Computed values

DFT (r2SCAN) gives polar orthorhombic (Pca21) Hf0.75Zr0.25O2 with Ge on 3.12% of the cation sites (stress-free, one quasi-random Hf23Zr8GeO64 cell) (remark: not checked against measurements) a mean optical dielectric constant of 4.77.
hybrid DFT (HSE06) predicts that Al-substituted polar orthorhombic Hf0.75Zr0.25O2 with Al on 6.25% of cation sites and 1.56% of the O sites vacant to compensate it (stress-free, one quasi-random Hf23Zr7Al2O63 cell) (remark: not checked against measurements) has a mean optical dielectric constant of 4.39.
DFT (LDA) predicts that tetragonal (P42/nmc) Hf0.5Zr0.5O2 with Ba on 3.12% of the cation sites and Ta on 6.25% of the cation sites (stress-free, one quasi-random Zr15Hf14Ta2BaO64 cell) (remark: not checked against measurements; the tetragonal cell is distorted, and is tetragonal only on average) has a mean optical dielectric constant of 5.43.
r²SCAN+rVV10 gives t-phase ZrO2 (space group P42/nmc) with 6.25 cation% Mg and 12.5 cation% Ta (stress-free, one quasi-random Zr26Ta4Mg2O64 cell) (remark: not checked against measurements) a mean optical dielectric constant of 5.06.
DFT (LDA) predicts that tetragonal (P42/nmc) HfO2 with Al on 6.25% of the cation sites and Mo on 3.12% of the cation sites (stress-free, one quasi-random Hf29Al2MoO64 cell) (remark: not checked against measurements; the tetragonal cell is distorted, and is tetragonal only on average; the atoms moved further after the cell was relaxed, which leaves some stress) has a mean optical dielectric constant of 5.18.
DFT-PBEsol predicts that monoclinic P21/c ZrO2 co-doped with Zn (6.25%) and W (6.25%) on the cation sublattice (stress-free, one quasi-random Zr28Zn2W2O64 cell) (remark: not checked against measurements) has a mean optical dielectric constant of 5.45.
hybrid DFT (HSE06) gives t-phase ZrO2 (space group P42/nmc) with 9.38 cation% Ga and 9.38 cation% V (stress-free, one quasi-random Zr26Ga3V3O64 cell) (remark: not checked against measurements; the tetragonal cell is distorted, and is tetragonal only on average) a mean optical dielectric constant of 4.70.
DFT (LDA) predicts that t-phase HfO2 (space group P42/nmc) with 3.12 cation% Ca and 3.12 cation% W (stress-free, one quasi-random Hf30CaWO64 cell) (remark: not checked against measurements; the tetragonal cell is distorted, and is tetragonal only on average) has a mean optical dielectric constant of 5.24.
hybrid DFT (HSE06) predicts that t-phase Hf0.25Zr0.75O2 (space group P42/nmc) with 3.12 cation% Ti (stress-free, one quasi-random Zr24Hf7TiO64 cell) (remark: not checked against measurements) has a mean optical dielectric constant of 4.70.
DFT-PBEsol predicts that Ga-doped tetragonal (P42/nmc) Hf0.25Zr0.75O2 with Ga on 6.25% of cation sites and compensating vacancies on 1.56% of O sites (stress-free, one quasi-random Zr23Hf7Ga2O63 cell) (remark: not checked against measurements) has a mean optical dielectric constant of 5.41.
DFT-PBEsol gives monoclinic (P21/c) Hf0.25Zr0.75O2 with Al on 6.25% of the cation sites and compensating vacancies on 1.56% of the O sites (stress-free, one quasi-random Zr23Hf7Al2O63 cell) (remark: not checked against measurements) a mean optical dielectric constant of 5.09.
DFT-PBEsol gives monoclinic (P21/c) Hf0.5Zr0.5O2 with Y on 6.25% of cation sites and Cl on 3.12% of anion sites (stress-free, one quasi-random Hf15Zr15Y2O62Cl2 cell) (remark: not checked against measurements) a mean optical dielectric constant of 5.17.
DFT (LDA) predicts that Si-doped m-Hf0.25Zr0.75O2 (P21/c), 3.12 cat% Si (stress-free, one quasi-random Zr24Hf7SiO64 cell) (remark: not checked against measurements) has a mean optical dielectric constant of 5.16.
DFT (r2SCAN) predicts that polar orthorhombic (Pca21) ZrO2 with Sc on 3.12% of the cation sites and H on 1.56% of the anion sites (stress-free, one quasi-random Zr31ScO63H cell) (remark: not checked against measurements) has a mean optical dielectric constant of 5.04.
DFT (LDA) gives Sc-doped tetragonal (P42/nmc) Hf0.25Zr0.75O2 with Sc on 12.5% of cation sites and compensating vacancies on 3.12% of O sites (stress-free, one quasi-random Zr21Hf7Sc4O62 cell) (remark: not checked against measurements) a mean optical dielectric constant of 5.43.
DFT (LDA) predicts that polar orthorhombic (Pca21) Hf0.5Zr0.5O2 with Sc on 9.38% of the cation sites and V on 9.38% of the cation sites (stress-free, one quasi-random Hf13Zr13Sc3V3O64 cell) (remark: not checked against measurements) has a mean optical dielectric constant of 5.78.
r²SCAN+rVV10 gives t-phase HfO2 (space group P42/nmc) with 6.25 cation% Mg and 6.25 cation% W (stress-free, one quasi-random Hf28Mg2W2O64 cell) (remark: not checked against measurements; the tetragonal cell is distorted, and is tetragonal only on average) a mean optical dielectric constant of 4.74.
r²SCAN+rVV10 predicts that Sc-doped tetragonal (P42/nmc) ZrO2 with Sc on 12.5% of cation sites and compensating vacancies on 3.12% of O sites (clamped to the polar phase's (001) plane at +2% biaxial strain, in its own lowest orientation, one quasi-random Zr28Sc4O62 cell) (remark: not checked against measurements; the tetragonal cell is distorted, and is tetragonal only on average) has a mean optical dielectric constant of 4.74.
DFT (LDA) predicts that Eu-doped tetragonal (P42/nmc) Hf0.5Zr0.5O2 with Eu on 12.5% of cation sites and compensating vacancies on 3.12% of O sites (stress-free, one quasi-random Hf14Zr14Eu4O62 cell) (remark: not checked against measurements; the tetragonal cell is distorted, and is tetragonal only on average; nearer to cubic than to tetragonal) has a mean optical dielectric constant of 5.26.
DFT-PBEsol predicts that Si-doped m-Hf0.75Zr0.25O2 (P21/c), 3.12 cat% Si (stress-free, one quasi-random Hf23Zr8SiO64 cell) (remark: not checked against measurements) has a mean optical dielectric constant of 5.00.
DFT (r2SCAN) predicts that polar o-Hf0.5Zr0.5O2 co-doped with cation-site Sc (3.12%) and anion-site F (1.56%) (stress-free, one quasi-random Zr16Hf15ScO63F cell) (remark: not checked against measurements) has a mean optical dielectric constant of 4.84.
DFT (LDA) gives monoclinic P21/c HfO2 with 6.25% cation-site Tb doping and 1.56% of O sites vacant for charge compensation (stress-free, one quasi-random Hf30Tb2O63 cell) (remark: not checked against measurements) a mean optical dielectric constant of 4.91.
DFT-PBEsol predicts that P42/nmc-phase HfO2 with 3.12% Sr cation substitution, charge-compensated by vacancies on 1.56% of O sites, plus uncompensated vacancies on another 1.56% of O sites (stress-free, one quasi-random Hf31SrO62 cell) (remark: not checked against measurements; the tetragonal cell is distorted, and is tetragonal only on average) has a mean optical dielectric constant of 5.28.
r²SCAN+rVV10 predicts that the polar Pca2₁ phase of HfO2 with 6.25 cat.% Mg and 6.25 cat.% Mo (stress-free, one quasi-random Hf28Mg2Mo2O64 cell) (remark: not checked against measurements) has a mean optical dielectric constant of 4.93.
r²SCAN+rVV10 predicts that polar o-HfO2 co-doped with cation-site Al (3.12%) and anion-site H (1.56%) (stress-free, one quasi-random Hf31AlO63H cell) (remark: not checked against measurements) has a mean optical dielectric constant of 4.71.
DFT (r2SCAN) gives monoclinic P21/c Hf0.5Zr0.5O2 with 6.25% cation-site Pr doping and 1.56% of O sites vacant for charge compensation (stress-free, one quasi-random Hf15Zr15Pr2O63 cell) (remark: not checked against measurements) a mean optical dielectric constant of 4.65.
hybrid DFT (HSE06) gives polar o-HfO2 co-doped with cation-site Sc (6.25%) and anion-site H (3.12%) (stress-free, one quasi-random Hf30Sc2O62H2 cell) (remark: not checked against measurements) a mean optical dielectric constant of 4.42.
DFT-PBEsol gives t-phase HfO2 (space group P42/nmc) with 6.25 cation% Sc and 6.25 cation% V (stress-free, one quasi-random Hf28Sc2V2O64 cell) (remark: not checked against measurements; the tetragonal cell is distorted, and is tetragonal only on average; the cell is held, and may deform if free) a mean optical dielectric constant of 5.31.
DFT (r2SCAN) gives t-phase ZrO2 (space group P42/nmc) with 12.5 cation% Sc and 6.25 cation% W (stress-free, one quasi-random Zr26Sc4W2O64 cell) (remark: not checked against measurements; the tetragonal cell is distorted, and is tetragonal only on average) a mean optical dielectric constant of 5.08.
DFT-PBEsol predicts that Gd,Ge-codoped polar orthorhombic (Pca2_1) Hf0.5Zr0.5O2 with Gd on 6.25% and Ge on 3.12% of the cation sites and compensating vacancies on 1.56% of the O sites (stress-free, one quasi-random Zr15Hf14Gd2GeO63 cell) (remark: not checked against measurements) has a mean optical dielectric constant of 5.24.
DFT (r2SCAN) gives Mg-doped tetragonal (P42/nmc) Hf0.25Zr0.75O2 with Mg on 3.12% of cation sites and compensating vacancies on 1.56% of O sites (stress-free, one quasi-random Zr24Hf7MgO63 cell) (remark: not checked against measurements) a mean optical dielectric constant of 4.93.
r²SCAN+rVV10 predicts that monoclinic (P21/c) ZrO2 with Y on 3.12% of cation sites and Cl on 1.56% of anion sites (stress-free, one quasi-random Zr31YO63Cl cell) (remark: not checked against measurements) has a mean optical dielectric constant of 4.91.